First-principles data

the reaction SiCH3* → CH3* + Si* on Si-terminated C49-TiSi2(021) (axes a < c < b) was studied in rev-vdW-DF2, where its breaking C-Si bond distance at the TS equals 2.29 Å, its abs(ν_imag) at the TS, rigid slab equals 338 cm-1, its Q_ads^TS (Bader, net) equals -0.40 e and its zero-point vibrational energy correction to the forward reaction barrier equals -0.06 eV.
Within rev-vdW-DF2, the reaction cyclo[C(CH3)(SiCl3)CHCHCHCH]* → (MeCp)* + SiCl3* on Si-terminated PtSi(011) (axes b < a < c) (remark: further bonds break past the saddle) is found to have a breaking C-Si bond distance at the TS of 2.67 Å, an abs(ν_imag) at the TS, rigid slab of 156 cm-1, a Q_ads^TS (Bader, net) of -1.32 e and a zero-point vibrational energy correction to the forward reaction barrier of -0.08 eV.